Formula & Symmetry & System & Functional & Remark & Result \\
\hline
Ni7Sn & No. 225 & Co substitutional on Ni (next to 12 Ni), 1 out of 28 & DFT (PBEsol) & - & density of states within about 0.4 eV of the Fermi level 1.302 states/eV per atom; spin polarisation near the Fermi level -39.68 %; net spin moment of the cell 11.44 μB; largest spin moment on one atom 1.893 μB \\
Li2Cd2Ag & No. 83 & - & WC & - & density of states within about 0.4 eV of the Fermi level 0.308 states/eV per atom \\
WTiV2O8 & No. 65 & Nb substitutional on vanadium, 1 out of 4 & r2SCAN meta-GGA & - & density of states within about 0.4 eV of the Fermi level 0.285 states/eV per atom; spin polarisation near the Fermi level 78.12 %; net spin moment of the cell 7.997 μB; largest spin moment on one atom 1.806 μB \\
Ta5Cr & No. 65 & neutral Ta-site vacancy (site 3 of 3), 24-site supercell & r²SCAN+rVV10 & - & density of states within about 0.4 eV of the Fermi level 1.108 states/eV per atom \\
Ti4P3 & I-43d & neutral P-on-Ti antisite, 28-atom cell & r2SCAN meta-GGA & - & density of states within about 0.4 eV of the Fermi level 0.568 states/eV per atom \\
SnSi2Ge3 & No. 4 & - & r2SCAN meta-GGA & - & density of states within about 0.4 eV of the Fermi level 0.073 states/eV per atom \\
Sc2Mn3Fe & P63/mmc & Lu substituting for Sc, 1 in 12 & DFT (PBEsol) & - & density of states within about 0.4 eV of the Fermi level 1.128 states/eV per atom; spin polarisation near the Fermi level 3.36 %; net spin moment of the cell 8.538 μB; largest spin moment on one atom 0.988 μB \\
Zr4NiSi4 & No. 12 & neutral Zr-site vacancy (next to 3 Ni, 6 Si and 5 Zr), 27-site supercell & HISS & doubtful: the average over energy may be far from the value at the Fermi level itself, and can even change the other way & density of states within about 0.4 eV of the Fermi level 0.340 states/eV per atom \\
ScHfZrAl3 & No. 44 & - & OFR2 & - & density of states within about 0.4 eV of the Fermi level 0.738 states/eV per atom \\
Pt2Cu5Ge & No. 55 & - & OFR2 & - & density of states within about 0.4 eV of the Fermi level 0.331 states/eV per atom \\
Zr6NO2 & No. 58 & - & DFT-LDA & - & density of states within about 0.4 eV of the Fermi level 0.607 states/eV per atom \\
Sc5Si3 & No. 193 & Cd substitutional on Sc (15-fold site), 1 out of 20 & HSE06 hybrid DFT & - & density of states within about 0.4 eV of the Fermi level 0.440 states/eV per atom \\
Ti2CuAl & Pmmm & neutral Ti-on-Cu antisite, 32-atom cell & AM05 & - & density of states within about 0.4 eV of the Fermi level 0.993 states/eV per atom \\
Ru4BeSn7 & No. 8 & pair in the middle configuration & WC & - & density of states within about 0.4 eV of the Fermi level 0.604 states/eV per atom \\
Hf4Ni3P8 & No. 115 & - & r²SCAN+rVV10 & - & density of states within about 0.4 eV of the Fermi level 0.388 states/eV per atom \\
Pt3Se4 & No. 141 & Sb substitutional on Pt (6-fold site), 1 out of 12 & TM & - & density of states within about 0.4 eV of the Fermi level 0.385 states/eV per atom \\
YPt4GaAl2 & R-3m & neutral Ga vacancy, 32-atom cell & HSE12 & - & density of states within about 0.4 eV of the Fermi level 0.268 states/eV per atom \\
Cr3HfTi2N6 & No. 156 & neutral Cr-site vacancy (site 1 of 3), 48-site supercell & HSE06 hybrid DFT & - & density of states within about 0.4 eV of the Fermi level 0.179 states/eV per atom; spin polarisation near the Fermi level -21.92 %; net spin moment of the cell 27.48 μB; largest spin moment on one atom 2.579 μB \\
BaPdSn & P213 & neutral Sn interstitial, 24-atom cell & HSE06 hybrid DFT & - & density of states within about 0.4 eV of the Fermi level 0.368 states/eV per atom \\
CaNi2RuO6 & No. 146 & - & r2SCAN meta-GGA & doubtful & density of states within about 0.4 eV of the Fermi level 0.251 states/eV per atom; spin polarisation near the Fermi level 64.65 % \\
ScRhPt2 & No. 123 & - & DFT-LDA & - & density of states within about 0.4 eV of the Fermi level 0.808 states/eV per atom \\
WSi7GeC7 & No. 8 & short dopant–dopant distance & DFT (PBEsol) & - & density of states within about 0.4 eV of the Fermi level 0.212 states/eV per atom \\
Pt5Cu7 & C2/m & - & r²SCAN+SOC & - & density of states within about 0.4 eV of the Fermi level 0.620 states/eV per atom \\
W2MoAl3N6 & No. 156 & - & r²SCAN+rVV10 & doubtful: the cell's symmetry or starting geometry may have kept it from a lower structure & density of states within about 0.4 eV of the Fermi level 0.279 states/eV per atom; spin polarisation near the Fermi level -26.61 %; largest spin moment on one atom 0.325 μB \\